DFT results

Within r²SCAN+rVV10, monoclinic Cm₂SBr₄ in C2/c is found to have a cell volume per atom of 27.1 Å³ per atom. rhombohedral Sc₄AgAu₂Ga in R3̄m was studied in DFT (r2SCAN), where its cell volume per atom equals 19.4 Å³ per atom. Within DFT (r2SCAN), Sc2CoNi3 in P63/mmc is found to have a cell volume per atom of 13.6 Å³ per atom. BaCuBiAs in P4/nmm was studied in r²SCAN+rVV10, where its cell volume per atom equals 27.2 Å³ per atom. Within DFT (r2SCAN), rhombohedral Ca₂YNpO₆ in R3 is found to have a cell volume per atom of 14.6 Å³ per atom. Within DFT (r2SCAN), tetragonal Ba₅MgAg₂ in I4/mcm is found to have a cell volume per atom of 44.4 Å³ per atom. tetragonal ZrZnGe in P4/nmm was studied in DFT (r2SCAN), where its cell volume per atom equals 17.2 Å³ per atom. Within r²SCAN+U, CaCuO2 in C2/m is found to have a cell volume per atom of 12.1 Å³ per atom. Within DFT (r2SCAN), monoclinic K₃Sn(CO₃)(PO₄) in P2₁/m is found to have a cell volume per atom of 16.5 Å³ per atom. Within DFT (r2SCAN), triclinic Li₂SrIrF₈ in P1̄ is found to have a cell volume per atom of 13.6 Å³ per atom. Within DFT (r2SCAN), monoclinic TaVS in P2₁/c is found to have a cell volume per atom of 14.6 Å³ per atom. orthorhombic Fr₂NaMnAs₂ in Ibam was studied in r²SCAN+rVV10, where its cell volume per atom equals 31.9 Å³ per atom.